compound	space group	system	method	remark	result
aqueous-phase reaction between HF and Si(OH)3(OP(O)(OH)2) producing H3PO4 and SiF(OH)3	-	1 mol dm⁻³ in pure water, undissociated forms, no explicit solvent	ωB97M-V/C-PCM//B3LYP-D4	checked against only a few measurements	Gibbs energy of reaction at 25 °C -37.4 kJ/mol
In-Ga-Zn oxide (amorphous, 1:1:4 metal atomic ratio)	-	Ga atom (neighbours O at 1.85, 1.86 and 1.87 Å; nearest metal Zn at 2.90 Å; 1.76 Å from the defect) with the most spin in its sphere at an O vacancy holding one H (charge 0; as H on metal; the missing O was bonded to 1 Ga and 2 Zn; nearest metals Ga at 1.8 Å, Zn at 1.9 Å, Zn at 2.1 Å, Zn at 3.2 Å and Zn at 3.2 Å)	HSE06 on r2SCAN geometries	a learned potential made the glass; this form is never the stable one in HSE06	net s spin on the atom (in its PAW sphere) 0.103 electrons; net p spin on the atom (in its PAW sphere) 0.113 electrons; net d spin on the atom (in its PAW sphere) 0.009 electrons
HCOOH* → COOH* + H* on Rh(111) precovered with 6.0 CO/nm²	-	cell cross-section 1.01 nm^2	rev-vdW-DF2	not checked against measurements	reaction energy (each species adsorbed separately) -0.37 eV
a free-standing (001) film of 6 cation layers cut from monoclinic (P21/c) ZrO2	-	with 1 × (O replaced by 2 Cl) on each face per 27 Å² cell	HSE06 on r2SCAN+rVV10 geometries	this method missed its lab check; the k-mesh can miss a band edge	ionisation energy (from the bulk band edge, mean of both faces) 9.10 eV
C	Fd-3m, no. 227	arsenic interstitial defect, net charge: +2, unpaired electrons: 1, free-carrier scattering omitted	PBEsol (partly with r2SCAN force constants) + T-matrix and Boltzmann transport	the same calculation in r2SCAN missed its lab check on dopants that give free carriers; leaves out scattering by the defect's spin or reorientation; rough, as it's largely extrapolated to long waves; from a small supercell, whose images affect the defect strongly	lattice thermal conductivity at 300 K (1e21 defects/cm³) 113 W/(m K)
Si-O bond breaking by HF(aq) in SiO2 modeled as a Si(OH)F2-OSi(OH)3 cluster	-	microsolvated by 3 extra waters, 1 mol/L etchant, associative route	ωB97M-V/SMD//B3LYP-D4	this method missed its lab check	Gibbs energy barrier at 25 °C (largest rise from the reactants or any minimum reached first) 32.4 kJ/mol; log10 of the Eyring rate per bond in s⁻¹ (25 °C, 1 mol/L of etchant) 7.1; log10 of the second-order Eyring rate constant per bond in L mol⁻¹ s⁻¹ (25 °C, dilute limit) 7.1
polar orthorhombic (Pca21) HfO2 with Sn on 3.12% of the cation sites and uncompensated vacancies on 3.12% of the O sites	-	stress-free, one quasi-random Hf31SnO62 cell, single domain, axis 1 the long one and 3 along the polarization as counted from fluorite	LDA	not checked against measurements	piezoelectric constant d33 -2.2 pm/V; piezoelectric constant d31 -1.7 pm/V; piezoelectric constant d32 -2.5 pm/V; piezoelectric constant d15 -1.8 pm/V; piezoelectric constant d24 7.0 pm/V; piezoelectric constant d33,f of a clamped film (along c) -3.58 pm/V
4H-SiC	P63mc	N on C's site next to interstitial N, 4H polytype, charge +1, spin 1/2, on the quasi-cubic site of C, about Cs symmetry, nucleus: Si with 2 N at 1.67 to 1.85 Å and 2 C at 1.86 Å, 2.45 Å from the atom with the most spin	HSE06	the isotropic part lacks core polarization	principal ²⁹Si hyperfine value (smallest in size) -97.3 MHz; principal ²⁹Si hyperfine value (middle in size) -98.5 MHz; principal ²⁹Si hyperfine value (largest in size) -109 MHz
bare monoclinic HfO2(-111)	-	C atom (in C3H9Si; bonded to 3 H and Si; one of 3 alike) of the adsorbed product of the step SiMe3(NMe2) → SiMe3* + NMe2*, coverage 0.76 per nm²	HSE06 ΔSCF on r2SCAN+rVV10 geometries	its lab check passed, but had no case like this; the product may have lower forms	core-level C 1s binding energy (from the vacuum level of the adsorbate-free surface, calibrated to one measured line) 289.51 eV
In-Ga-Zn oxide (amorphous, 3:2:1 metal atomic ratio)	-	O atom (bonded to 1 In, 2 Ga and 1 Zn; to 1 In and 2 Ga without the defect; 3.53 Å from the defect) at an O vacancy (charge 0; the missing O was bonded to 2 In and 1 Zn; nearest metals In at 1.6 Å, In at 2.3 Å, Ga at 2.8 Å, Zn at 2.9 Å and Ga at 3.4 Å)	LAK on r2SCAN geometries	such values missed their lab check; a learned potential made the glass	quadrupole coupling C_Q of ¹⁷O -1.95 MHz
InGaZnO4 with an amorphous structure	-	O atom (bonded to 2 In and 1 Ga; 3.09 Å from the defect) at an O vacancy holding one H (charge -1; as H on metal; the missing O was bonded to 1 In, 1 Ga and 1 Zn; nearest metals In at 1.6 Å, Ga at 1.7 Å, Zn at 2.5 Å, Zn at 2.7 Å and Ga at 3.7 Å)	HSE06 on r2SCAN geometries	such values missed their lab check; a learned potential made the glass; metals trap two of the electrons, and in HSE06 such forms are almost never as stable as charge +1	quadrupole coupling C_Q of ¹⁷O 5.08 MHz
beta-Si3N4	P63/m, no. 176	silicon-site arsenic, defect charge -1, off-center As resembling an interstitial next to a vacancy, scattering by free carriers excluded, 1e20 defects per cm³	r2SCAN + T-matrix and Boltzmann transport	this method missed its lab check on dopants that give free carriers; the defect's scattering is probably a little low; this method makes the pure crystal's conductivity far too high	mean phonon-defect scattering rate from the force-constant change alone (2 THz) 0.70 ns⁻¹; mean phonon-defect scattering rate from the force-constant change alone (3 THz) 9.1 ns⁻¹; mean phonon-defect scattering rate from the force-constant change alone (4 THz) 12 ns⁻¹; mean phonon-defect scattering rate from the force-constant change alone (6 THz) 140 ns⁻¹; mean phonon-defect scattering rate from the force-constant change alone (8 THz) 150 ns⁻¹; mean phonon-defect scattering rate from the force-constant change alone (12 THz) 130 ns⁻¹
I–F bond in gas-phase IF	-	-	r2SCAN-D4//ωB97X-D3(BJ)	not checked against measurements	bond dissociation energy at 0 K 2.69 eV
Te-doped InP (F-43m, 6.1×10²⁰ cm⁻³, 3.12% of P sites substituted)	-	regular array of uncharged dopant atoms, r2SCAN+rVV10-optimized cell of the undoped host, spin-orbit effects omitted	TASK on r2SCAN geometries	the same calculation in HSE06 missed its lab check	theoretical change in the band gap on doping (between the host-like band edges) -0.006 eV
missing O atom near the interface of an Al2O3 film on Al0.25Ga0.75N(0001)	-	a-Al2O3/Al0.25Ga0.75N(0001) Ga-face, interface 1, 3.6 Å into the a-Al2O3, site bonded to 3 Al	HSE06	one site in one model; includes a wider rearrangement of the stack; not converged with the cell's size; a lower structure may be missing; this method missed its lab check	transition level above valence band of Al0.25Ga0.75N (+2/0) 3.06 eV; transition level below conduction band of Al0.25Ga0.75N (+2/0) 0.66 eV; transition level above valence band of amorphous Al2O3 (+2/0) 3.57 eV; transition level below conduction band of amorphous Al2O3 (+2/0) 1.87 eV
CH3NH2/CoAl(110) with mixed Al/Co termination	-	-	optB88-vdW//rev-vdW-DF2	the same calculation in rev-vdW-DF2 missed its lab check on binding energies	harmonic free energy of adsorption at 10 Pa (200 °C) 0.18 eV; harmonic free energy of adsorption at 10 Pa (300 °C) 0.43 eV; harmonic free energy of adsorption at 10 Pa (400 °C) 0.68 eV